First-principles data

CoAs (Pnma), (010) surface, 7.0 Å film by LDA -> magnetization M 0.00 μB per atom
Mn3Ge (P6_3/mmc), (0001)-oriented surface, t_film = 8.2 Å by PBEsol -> magnetization M 1.25 μB per atom
L21 CrCo2Al, (110)-oriented surface, t_film = 4.0 Å by PBEsol -> magnetization M 0.00 μB per atom
GeCrTe3 (R-3), two-dimensional (2D) nanosheet, layer count 1 by WC -> magnetization M 0.60 μB per atom
CeAgZnAs2 (P3m1), (11-20)-oriented surface, t_film = 6.5 Å by PBE -> magnetization M 0.20 μB per atom
Ni, (111)-oriented surface, t_film = 8.0 Å by PW91 -> magnetization M 0.65 μB per atom
ordered FeSe0.5Te0.5 (P-6m2), (11-20)-oriented surface, t_film = 3.9 Å by PBEsol -> magnetization M 0.68 μB per atom
bcc Fe (Im-3m), (110) surface, 9.9 Å film by AM05 -> magnetization M 2.27 μB per atom
ordered EuHg0.5Cd0.5 (I4/mmm) by SCAN -> magnetization M 3.58 μB per atom
NiGa2S4 (P-3m1) by r²SCAN (remark: not the ground state) -> magnetization M 0.29 μB per atom
CoPd (R-3m), (11-20)-oriented surface, t_film = 7.9 Å by PBEsol -> magnetization M 1.10 μB per atom
Pd2Ni3 (Immm) by PBE -> magnetization M 0.56 μB per atom
MgCuO3 (R-3), (0001) surface, 13.7 Å film by PBE -> magnetization M 0.20 μB per atom
Nb, (110) film, about 12 Å thick, with Fe for the outermost Nb by PBEsol -> magnetization M 0.92 μB per atom
Cu3Au-type Ni3In, (111)-oriented surface, t_film = 6.5 Å by PBE -> magnetization M 0.25 μB per atom
CoZn (P-6m2), (11-20)-oriented surface, t_film = 6.4 Å by PBEsol -> magnetization M 0.67 μB per atom
VFe (Pm-3m) by PBE -> magnetization M 0.38 μB per atom [measured: saturation moment per atom = 0.49 μB (CuZn type, 0 K, ordered state)]
CoPt (R-3m), (11-20) surface, 6.6 Å film by r²SCAN -> magnetization M 1.22 μB per atom
spinel Ni2GeO4 by PBE+U (remark: doubtful) -> magnetization M 0.57 μB per atom
Ti2FeCo (P4/mmm) by PBE -> magnetization M 0.21 μB per atom
LiTiO2, slab cut parallel to the (001) plane, t ≈ 8 Å, outermost Ti atoms replaced with Ni by HSEsol -> magnetization M 0.25 μB per atom
Cr3AlO4Cl4 (Amm2), two-dimensional (2D) nanosheet, layer count 1 by r²SCAN -> magnetization M 0.75 μB per atom
Sr2HfRuO6 (I4/m) by HSE06 -> magnetization M 0.20 μB per atom
TiOF (R-3m), (0001)-oriented surface, t_film = 5.8 Å by PBE -> magnetization M 0.33 μB per atom
PdNi4 (C2/m), (001)-oriented surface, t_film = 10.6 Å by LDA -> magnetization M 0.61 μB per atom
V2SnMoO8 (Immm) by WC -> magnetization M 0.33 μB per atom
RhCo (R-3m), (10-11)-oriented surface, t_film = 6.7 Å by PBEsol -> magnetization M 0.96 μB per atom
Fe2PtPd (Pmmm), (110)-oriented surface, t_film = 8.7 Å by PBEsol -> magnetization M 1.67 μB per atom
FePd (R-3m), (11-20) surface, 4.0 Å film by PBEsol -> magnetization M 1.69 μB per atom
NiAs-type CrTe (P6_3/mmc), (11-20)-oriented surface, t_film = 8.1 Å by PBEsol -> magnetization M 1.81 μB per atom
Ti2TaWCo8 (P3m1) by LDA -> magnetization M 0.28 μB per atom
ordered NiGaS2Br1.5Cl0.5, two-dimensional (2D) nanosheet by HSE06 (remark: doubtful: a missing or small moment may come from starting with too little spin, or none) -> magnetization M 0.00 μB per atom